First-principles data

Crystal; Case; Functional; Remark; Result
silanol-terminated SiO2 (α-cristobalite, (101) face) with 4.9 single ≡Si–OH sites per nm²; "C atom (in C3H8O3V; bonded to 3 H and C; one of 2 alike) of the adsorbed product of the step O-VO(OiPr)2* + H2O → O-VO(OH)(OiPr)* + iPrOH (earlier: VO(OiPr)3 binds at O-H and loses OiPr as iPrOH), at a coverage of 0.61/nm²"; PBEsol ΔSCF on r2SCAN+rVV10 geometries; "not checked against measurements; the product may have lower forms"; core-level C 1s binding-energy shift (relative to C bonded to 3 H and C in gaseous VO(OiPr)3) -0.25 eV
bare Ru(0001) surface; "C atom (bonded to 3 H and N; one of 6 alike) of intact adsorbed ZrCp(NMe2)3, at a coverage of 0.99/nm²"; PBEsol ΔSCF on r2SCAN+rVV10 geometries; "not checked against measurements; partly dissociated, with a bond stretched by over 18%"; core-level C 1s binding-energy shift (relative to C bonded to 3 H and N in gaseous ZrCp(NMe2)3, after adding the adsorbate-free surface's work function) -0.05 eV
F/a-HfO2 at 6.7 F atoms nm⁻²; C atom (bonded to O and 2 C, and to O of the surface) of intact adsorbed hexafluoroacetylacetone (enol), at a coverage of 0.84/nm²; r2SCAN ΔSCF on r2SCAN+rVV10 geometries; "not checked against measurements; one small patch, and a learned potential made the glass; the surface is metastable, as it has a lower form; a bond of the surface opens"; "core-level C 1s binding-energy shift (relative to C bonded to O and 2 C in gaseous Hhfac, 1.31, 1.36 and 1.52 Å from its heavy neighbours) -0.12 eV; initial-state part of the C 1s shift (relative to C bonded to O and 2 C in gaseous Hhfac, 1.31, 1.36 and 1.52 Å from its heavy neighbours) 1.00 eV; final-state (screening) part of the C 1s shift (relative to C bonded to O and 2 C in gaseous Hhfac, 1.31, 1.36 and 1.52 Å from its heavy neighbours) -1.12 eV"
clean (10-10)-oriented GaN surface; "C atom (bonded to 3 H and N; one of 8 alike) of intact adsorbed Ti(NMe2)4, at a coverage of 1.01/nm²"; r2SCAN ΔSCF on r2SCAN+rVV10 geometries; "not checked against measurements; partly dissociated, with a bond stretched by over 18%"; "core-level C 1s binding-energy shift (relative to C bonded to 3 H and N in gaseous Ti(NMe2)4, a mean over 8 such atoms) -0.19 eV; initial-state part of the C 1s shift (relative to C bonded to 3 H and N in gaseous Ti(NMe2)4, a mean over 8 such atoms) 1.22 eV; final-state (screening) part of the C 1s shift (relative to C bonded to 3 H and N in gaseous Ti(NMe2)4, a mean over 8 such atoms) -1.41 eV"
bare wurtzite ZnO(10-10); C atom (bonded to H and 2 O, and to O of the surface) of intact adsorbed HCOOH, coverage 0.75 per nm²; HSE06 ΔSCF on r2SCAN+rVV10 geometries; "not checked against measurements; at best metastable, as a reacted form is lower"; core-level C 1s binding-energy shift (relative to C bonded to H and 2 O in gaseous HCOOH) -1.84 eV
hydroxylated α-Al2O3(0001), with 15.3 bridging OH per nm²; "C atom (in a molecule with no bond to the surface; bonded to 3 H and C; one of 2 alike) of intact adsorbed 3-hexyne, coverage 0.73 per nm²"; HSE06 ΔSCF on r2SCAN+rVV10 geometries; not checked against measurements; core-level C 1s binding-energy shift (relative to C bonded to 3 H and C in gaseous hexyne) -0.96 eV
bare monoclinic ZrO2(-111); "C atom (bonded to 3 H and N; C-N 1.46 Å) of intact adsorbed Sn(NMe2)4, coverage 0.75 per nm²"; HSE06 ΔSCF on r2SCAN+rVV10 geometries; not checked against measurements; core-level C 1s binding-energy shift (relative to C bonded to 3 H and N in gaseous Sn(NMe2)4) -0.25 eV
OH/NH-terminated β-Si3N4(0001) with 6.0 OH nm⁻² and 6.0 NH nm⁻²; "C atom (in C16H40N4Ta, which has no bond to the surface; bonded to N and 3 C) of reacted Ta(NtBu)(NEt2)3 (turned into C16H40N4Ta (with H from the slab, with no bond to the surface)), at a coverage of 0.67/nm²"; HSE06 ΔSCF on r2SCAN+rVV10 geometries; "not checked against measurements; the surface is metastable, as it has a lower form; other products may be lower"; core-level C 1s binding-energy shift (relative to C bonded to N and 3 C in gaseous Ta(NtBu)(NEt2)3) 1.17 eV